The (001) surface of Au3Ag2Zn2 in C2/m (18.9 Å film) was studied in HSE06 (remark: doubtful: it includes the strain energy of another functional's geometry), where its surface energy equals 1.18 J/m2.
Within PBEsol, the (100) surface of Zr3Se2 in I4/mmm (3.7 Å film) is found to have a surface energy of 1.77 J/m2.
The (110) surface of Y2NiZn in Fm-3m (7.3 Å film) was studied in HSE06 (remark: doubtful: it includes the strain energy of another functional's geometry), where its surface energy equals 1.11 J/m2.
a (110)-oriented B2NP surface in Pmc21, no. 26 (10.0 Å film) was studied in HSE12 (remark: doubtful: it includes the strain energy of another functional's geometry), where its surface energy equals 0.49 J/m2.
Within PBEsol, a (110)-oriented NiTi2 surface in Cmcm, no. 63 (8.5 Å film) is found to have a surface energy of 2.30 J/m2.
a (110)-oriented AlFe2W surface in P4/mmm, no. 123 (12.1 Å film) was studied in HSEsol (remark: doubtful: it includes the strain energy of another functional's geometry), where its surface energy equals 2.97 J/m2.
Within LDA, the (100) surface of SnSe3 in P21/m (11.1 Å film) (remark: doubtful: it includes the strain energy of another functional's geometry) is found to have a surface energy of 0.26 J/m2.
a (010)-oriented GeNiPt5Si2 surface in Amm2, no. 38 (17.3 Å film) was studied in r²SCAN, where its surface energy equals 1.57 J/m2.
a (100)-oriented Cs3I5Rb2 surface in C2/m, no. 12 (7.6 Å film) was studied in PBEsol, where its surface energy equals 0.23 J/m2.
Within r²SCAN, the (110) surface of Sc2RuZn2 in I4/mmm (9.1 Å film) is found to have a surface energy of 1.47 J/m2.
a (111)-oriented In2NY6 surface in Fm-3m, no. 225 (22.1 Å film) was studied in HSE06 (remark: doubtful: it includes the strain energy of another functional's geometry), where its surface energy equals 1.02 J/m2.
a (10-10)-oriented BaGaPd2 surface in P63/mmc, no. 194 (3.8 Å film) was studied in PBEsol, where its surface energy equals 1.18 J/m2.
Within r²SCAN, a (010)-oriented Al2Co3Ti surface in Cmmm, no. 65 (12.2 Å film) is found to have a surface energy of 2.45 J/m2.
a (010)-oriented Al3In2P4Sb surface in Cm, no. 8 (6.1 Å film) was studied in HISS (remark: doubtful: it includes the strain energy of another functional's geometry), where its surface energy equals 0.86 J/m2.
Within LDA, a (010)-oriented As3BiSe6 surface in P21/m, no. 11 (7.7 Å film) (remark: doubtful: it includes the strain energy of another functional's geometry) is found to have a surface energy of 0.41 J/m2.
Within PET-OMat-S (machine-learned potential), a (010)-oriented Cl4Cu2KTl surface in I222, no. 23 (18.4 Å film) is found to have a surface energy of 0.12 J/m2.
a (110)-oriented Ga2MoTi3 surface in P4/mmm, no. 123 (11.3 Å film) was studied in r²SCAN, where its surface energy equals 1.98 J/m2.
The (101) surface of Zr2N2O in I4/mmm (11.3 Å film) was studied in SevenNet-l3i5+D3(BJ) (machine-learned potential), where its surface energy equals 1.03 J/m2.
Within PBEsol, the (110) surface of YCuP in I41md (5.5 Å film) is found to have a surface energy of 1.49 J/m2.
a (11-20)-oriented Al2InP2Sb surface in P3m1, no. 156 (4.1 Å film) was studied in r2SCAN+SOC, where its surface energy equals 0.45 J/m2.
a (010)-oriented CdO2Zn surface in Pna21, no. 33 (13.7 Å film) was studied in PBEsol, where its surface energy equals 0.92 J/m2.
Within HSE06, the (100) surface of Ag5Cu4 in Fmm2 (7.8 Å film) (remark: doubtful: it includes the strain energy of another functional's geometry) is found to have a surface energy of 0.99 J/m2.
Within SevenNet-l3i5 (machine-learned potential), a (110)-oriented OScTi surface in P4/nmm, no. 129 (6.6 Å film) is found to have a surface energy of 0.78 J/m2.
a (11-20)-oriented Co3RhRu2 surface in P3m1, no. 156 (7.9 Å film) was studied in r²SCAN (remark: doubtful), where its surface energy equals 2.59 J/m2.